Computed values

Compound & System & Theory & Remark & Onset of the O K-edge absorption (where the cross-section reaches 0.25 Mb) [eV] & Centroid of the O K-edge absorption (over 528 to 548 eV) [eV] & Peak energy of the O K-edge absorption (1st of 2 peaks) [eV] & Peak energy of the O K-edge absorption (2nd of 2 peaks) [eV] \\
\hline
amorphous InGaZnO4 & O atom (neighbours Ga at 1.80 Å (which has 4 O), Ga at 1.92 Å (5 O), In at 2.05 Å (6 O); 3.41 Å from the defect) at an O vacancy (charge +2; the missing O was bonded to 2 Ga and 1 Zn; nearest metals Ga at 2.3 Å, Zn at 2.6 Å, Ga at 3.0 Å, Ga at 3.4 Å and Zn at 3.4 Å), 1 eV broadening, energy scale calibrated to ZnO's measured peak & r²SCAN with half a core hole & such values missed their lab check; a learned potential made the glass & 532.49 & 539.49 & 534.7 & 539.2 \\